Computed values

adsorbate-free Ir (111) facet, surface Ir atom (bonded to 9 Ir, and to C of the adsorbate; 0.1 Å above the adsorbate-free surface's top heavy atom) beside intact adsorbed CoCp(CO)2, at a coverage of 0.98/nm² by RPBE ΔSCF on r2SCAN+rVV10 geometries (remark: its lab check passed, but had no case like this; partly dissociated, with a bond stretched by over 18%; at best metastable, as a reacted form is lower) -> core-level Ir 4f7/2 binding energy (from the Fermi level, calibrated to one measured line) 60.39 eV, core-level Ir 4f7/2 binding-energy shift (relative to the substrate's own line) -0.42 eV